{"formula": "Sr2Ag4In3Al", "sg": "P-4m2", "case": "neutral In vacancy (4-fold site), 30-atom cell", "xc": "r2SCAN", "average outward movement of the atoms coordinating the defect site [angstrom]": -0.340, "displacement d_max of the most displaced host atom [angstrom]": 0.389}
{"formula": "monoclinic Zr5TiN6", "sg": "C2/m, no. 12", "case": "neutral V_{Zr} defect (site 3 of 3), 36-atom cell", "xc": "r2SCAN", "average outward movement of the atoms coordinating the defect site [angstrom]": 0.077, "displacement d_max of the most displaced host atom [angstrom]": 0.138}
{"formula": "trigonal PtAgF6", "sg": "P-31c, no. 163", "case": "neutral V_{Ag} defect, 48-atom cell", "xc": "r2SCAN", "average outward movement of the atoms coordinating the defect site [angstrom]": 0.047, "displacement d_max of the most displaced host atom [angstrom]": 0.130}
{"formula": "hexagonal Ta4SnC2As", "sg": "P-6m2, no. 187", "case": "neutral Sn_{As} defect, 32-atom cell", "xc": "r2SCAN", "average outward movement of the atoms coordinating the defect site [angstrom]": 0.100, "displacement d_max of the most displaced host atom [angstrom]": 0.104}
{"formula": "monoclinic ordered Cd0.25Zn0.75S0.25Te0.75", "sg": "Pm, no. 6", "case": "neutral S_{Te} defect (site 1 of 3), 32-atom cell", "xc": "r2SCAN", "average outward movement of the atoms coordinating the defect site [angstrom]": -0.226, "displacement d_max of the most displaced host atom [angstrom]": 0.245}
{"formula": "orthorhombic Sc5TiRu6", "sg": "Cmmm, no. 65", "case": "neutral Ru_{Sc} defect (site 3 of 3), 36-atom cell", "xc": "r2SCAN", "average outward movement of the atoms coordinating the defect site [angstrom]": -0.086, "displacement d_max of the most displaced host atom [angstrom]": 0.098}
{"formula": "tetragonal AgGaGeSe4", "sg": "I-4, no. 82", "case": "neutral V_{Ag} defect, 56-atom cell", "xc": "r2SCAN", "average outward movement of the atoms coordinating the defect site [angstrom]": -0.194, "displacement d_max of the most displaced host atom [angstrom]": 0.217}
{"formula": "monoclinic MgCd2Se3", "sg": "Cm, no. 8", "case": "neutral V_{Se} defect (site 6 of 6), 24-atom cell", "xc": "r2SCAN", "average outward movement of the atoms coordinating the defect site [angstrom]": -0.224, "displacement d_max of the most displaced host atom [angstrom]": 0.862}
{"formula": "cubic ScHfMo4", "sg": "F-43m, no. 216", "case": "neutral Mo_{Hf} defect, 24-atom cell", "xc": "r2SCAN", "average outward movement of the atoms coordinating the defect site [angstrom]": -0.020, "displacement d_max of the most displaced host atom [angstrom]": 0.023}
{"formula": "tetragonal La6YS8", "sg": "I4/mmm, no. 139", "case": "neutral V_{S} defect (6-fold site), 30-atom cell", "xc": "r2SCAN", "average outward movement of the atoms coordinating the defect site [angstrom]": 0.044, "displacement d_max of the most displaced host atom [angstrom]": 0.047}
{"formula": "orthorhombic RbHg2InTe4", "sg": "I222, no. 23", "case": "neutral Te_{Hg} defect, 32-atom cell", "xc": "PBEsol", "average outward movement of the atoms coordinating the defect site [angstrom]": 0.154, "displacement d_max of the most displaced host atom [angstrom]": 0.282}
{"formula": "trigonal Pd13Tl9", "sg": "P-3m1, no. 164", "case": "neutral V_{Pd} defect (site 3 of 4), 44-atom cell", "xc": "r2SCAN", "average outward movement of the atoms coordinating the defect site [angstrom]": -0.027, "displacement d_max of the most displaced host atom [angstrom]": 0.098}
{"formula": "GaAl2As2Sb", "sg": "P1", "case": "neutral Al vacancy (site 3 of 4), 48-atom cell", "xc": "r2SCAN", "average outward movement of the atoms coordinating the defect site [angstrom]": -0.208, "displacement d_max of the most displaced host atom [angstrom]": 0.468}
{"formula": "tetragonal Sr2Pt4CuAl3", "sg": "P-4m2, no. 115", "case": "neutral V_{Al} defect (4-fold site), 30-atom cell", "xc": "r2SCAN", "average outward movement of the atoms coordinating the defect site [angstrom]": 0.136, "displacement d_max of the most displaced host atom [angstrom]": 0.178}
{"formula": "rhombohedral Mo3S3I", "sg": "R-3, no. 148", "case": "neutral V_{I} defect, 28-atom cell", "xc": "r2SCAN", "average outward movement of the atoms coordinating the defect site [angstrom]": 0.047, "displacement d_max of the most displaced host atom [angstrom]": 0.064}
{"formula": "tetragonal Ta4WCr", "sg": "P4/mmm, no. 123", "case": "neutral W_{Cr} defect, 24-atom cell", "xc": "r2SCAN", "average outward movement of the atoms coordinating the defect site [angstrom]": 0.035, "displacement d_max of the most displaced host atom [angstrom]": 0.035}
{"formula": "CaAgZn4", "sg": "F-43m", "case": "neutral Zn vacancy, 24-atom cell", "xc": "r2SCAN", "average outward movement of the atoms coordinating the defect site [angstrom]": 0.002, "displacement d_max of the most displaced host atom [angstrom]": 0.111}
{"formula": "YScN2", "sg": "R-3m", "case": "neutral N vacancy, 28-atom cell", "xc": "r2SCAN", "average outward movement of the atoms coordinating the defect site [angstrom]": 0.091, "displacement d_max of the most displaced host atom [angstrom]": 0.123}
{"formula": "triclinic Ti5Mo", "sg": "P-1, no. 2", "case": "neutral V_{Ti} defect (13-fold site), 36-atom cell", "xc": "r2SCAN", "average outward movement of the atoms coordinating the defect site [angstrom]": -0.007, "displacement d_max of the most displaced host atom [angstrom]": 0.289}
{"formula": "monoclinic ordered W0.5Mo1.5C", "sg": "P2, no. 3", "case": "neutral V_{Mo} defect (site 1 of 3), 24-atom cell", "xc": "r2SCAN", "average outward movement of the atoms coordinating the defect site [angstrom]": -0.056, "displacement d_max of the most displaced host atom [angstrom]": 0.118}
{"formula": "Pt4Cu3", "sg": "R3", "case": "neutral Pt vacancy (site 1 of 2), 28-atom cell", "xc": "r2SCAN", "average outward movement of the atoms coordinating the defect site [angstrom]": -0.044, "displacement d_max of the most displaced host atom [angstrom]": 0.056}
{"formula": "orthorhombic K2Ag2TiSe4", "sg": "C222, no. 21", "case": "neutral V_{Ti} defect, 36-atom cell", "xc": "r2SCAN", "average outward movement of the atoms coordinating the defect site [angstrom]": 0.033, "displacement d_max of the most displaced host atom [angstrom]": 0.178}
{"formula": "tetragonal Ti3Ir4In", "sg": "P4/mmm, no. 123", "case": "neutral V_{Ti} defect (site 2 of 3), 32-atom cell", "xc": "r2SCAN", "average outward movement of the atoms coordinating the defect site [angstrom]": 0.022, "displacement d_max of the most displaced host atom [angstrom]": 0.207}
{"formula": "orthorhombic KNaPdS2", "sg": "Cmc21, no. 36", "case": "neutral V_{Na} defect, 50-atom cell", "xc": "r2SCAN", "average outward movement of the atoms coordinating the defect site [angstrom]": 0.110, "displacement d_max of the most displaced host atom [angstrom]": 0.241}
{"formula": "orthorhombic ordered In0.5Ga0.5As0.5Sb0.5", "sg": "I212121, no. 24", "case": "neutral As_{In} defect, 32-atom cell", "xc": "PBEsol", "average outward movement of the atoms coordinating the defect site [angstrom]": -0.025, "displacement d_max of the most displaced host atom [angstrom]": 0.056}
{"formula": "tetragonal Ta2Pd", "sg": "P4/nmm, no. 129", "case": "neutral V_{Ta} defect (next to 1 Pd and 13 Ta), 24-atom cell", "xc": "r2SCAN", "average outward movement of the atoms coordinating the defect site [angstrom]": -0.030, "displacement d_max of the most displaced host atom [angstrom]": 0.094}
{"formula": "Tl2Cu2HfSe4", "sg": "C2/m", "case": "neutral Se vacancy (4-fold site), 27-atom cell", "xc": "r2SCAN", "average outward movement of the atoms coordinating the defect site [angstrom]": -0.294, "displacement d_max of the most displaced host atom [angstrom]": 0.952}
{"formula": "orthorhombic In5Ga2P5As2", "sg": "Imm2, no. 44", "case": "neutral V_{In} defect (site 3 of 5), 28-atom cell", "xc": "r2SCAN", "average outward movement of the atoms coordinating the defect site [angstrom]": -0.489, "displacement d_max of the most displaced host atom [angstrom]": 1.210}
{"formula": "rhombohedral In4Al3As4Sb3", "sg": "R3m, no. 160", "case": "neutral V_{Al} defect (next to 1 As and 3 Sb), 42-atom cell", "xc": "r2SCAN", "average outward movement of the atoms coordinating the defect site [angstrom]": -0.213, "displacement d_max of the most displaced host atom [angstrom]": 0.270}
{"formula": "monoclinic Sc6Pd5In", "sg": "C2/m, no. 12", "case": "neutral V_{Pd} defect (site 1 of 3), 24-atom cell", "xc": "r2SCAN", "average outward movement of the atoms coordinating the defect site [angstrom]": -0.027, "displacement d_max of the most displaced host atom [angstrom]": 0.060}
{"formula": "rhombohedral Sr3Gd4O9", "sg": "R3, no. 146", "case": "neutral V_{Gd} defect (site 2 of 4), 32-atom cell", "xc": "PBEsol", "average outward movement of the atoms coordinating the defect site [angstrom]": 0.275, "displacement d_max of the most displaced host atom [angstrom]": 1.111}
{"formula": "AgZnGaSe3", "sg": "Cm", "case": "neutral Zn-on-Ga antisite, 36-atom cell", "xc": "r2SCAN", "average outward movement of the atoms coordinating the defect site [angstrom]": 0.021, "displacement d_max of the most displaced host atom [angstrom]": 0.075}